## Cs2ScTa3O10 (No. 8)
r²SCAN results
formation energy from the elements: -3.06 eV/atom